Compound	Symmetry	System	Method	Result	experimental value
RbAlSiO₄	P6₃	neutral missing Rb atom (v_Rb), supercell of 42 atoms	PBEsol	total spin magnetic moment of the cell 1 μ_B; highest spin moment of any atom 0.061 μ_B	-
Cu2Sb-type Fe₂As	-	-	BLYP	electronic DOS in a window of about ±0.4 eV centered on the Fermi energy 0.953 states/eV per atom; spin polarization P close to the Fermi level -53.15 %; highest spin moment of any atom 2.492 μ_B	ordered moment 1.28 μB (Cu2Sb type, for Fe, M(I) site)
MgAl₅(010) slab	C2/m	8.8 Å thick film	r2SCAN	work function Φ 3.7 eV	-
LaAuAl₃	I4mm	neutral antisite Al on the Au sublattice (Al_Au), 25-atom host supercell, chemical potentials taken from the elemental phases	PET-OMAD-S (machine-learned potential)	energy of formation 1.6 eV	-
thortveitite (Sc2Si2O7)	C2/m	(110) surface, 15.4 Å film	PBE	mean nearest-neighbour (NN) spacing 1.720 Å; film thickness measured between the outermost atomic centers 14.44 Å; minimum interatomic distance 1.622 Å	-
ordered W₀.₂Mo₀.₈(010) slab	Fmmm	6.7 Å thick film	PBE	electronic DOS in a window of about ±0.2 eV centered on the Fermi energy 0.940 states/eV per atom	-
LaNdO₃	P3m1	-	MACE-MPA-0 (machine-learned potential)	atomic volume 16 Å³/atom	-
β-Si₃N₄	P6₃/m	neutral missing N atom (v_N) (site 2 of 2), supercell of 28 atoms	PBE	mean outward relaxation of the nearest neighbours around the defect -0.096 Å; maximum change in position of a host atom 0.189 Å	-
Mg₄H₂O₅	P3̄m1	free-standing 2D crystal, 2-layer stack	PBE+D3(BJ)	cleaving energy 0.7 J m-2	-
InGaAl₂As₂Sb₂	Pm	-	LDA	Hill-averaged shear modulus GH 31.21 GPa; E_VRH 79.44 GPa; highest Gamma-point phonon wavenumber of the calculated cell 348.6 cm^-1; ν_VRH 0.273; estimated Vickers hardness (empirical correlation) 4.712 GPa; aggregate compressional wave velocity VP 4.496 km s⁻¹	-
Co₂PtPdNi₈	Pm	-	revPBE	electronic DOS in a window of about ±0.4 eV centered on the Fermi energy 1.382 states/eV per atom; spin polarization P close to the Fermi level -70.08 %; highest spin moment of any atom 1.889 μ_B	-
BaMgMnO₃	C2	Li substitutional on Mg (Li_Mg), on 1 of 6 sublattice sites	PBE	substitution energy E_sub 0.7 eV	-